| formula | space group | theory | result |
|---|---|---|---|
| tetragonal LaZrSb | P4/nmm, no. 129 | r²SCAN+rVV10 | μ_La 0.22 μB; μ_Zr 0.03 μB |
| tetragonal Mn3Fe | I4/mmm, no. 139 | DFT (r2SCAN) | μ_Fe 2.55 μB |
| Sr4Sn3VO12 | Fmmm | r²SCAN+U | μ_V 0.82 μB |
| ScFePd6 | Fm-3m | DFT (r2SCAN) | μ_Sc -0.08 μB; μ_Fe 3.63 μB; μ_Pd 0.17 μB |
| monoclinic CaAm2(BO3)2 | C2/m, no. 12 | DFT (r2SCAN) | μ_Am 6.32 μB |
| trigonal BaFePuO6 | P-31c, no. 163 | r²SCAN+U | μ_Fe 3.96 μB; μ_Pu 1.21 μB; μ_O 0.05 μB |
| orthorhombic V11Co | Immm, no. 71 | DFT (r2SCAN) | μ_Co -0.69 μB |
| triclinic Ni2Ti3V(PO4)6 | P1, no. 1 | r²SCAN+U | μ_V -1.51 μB |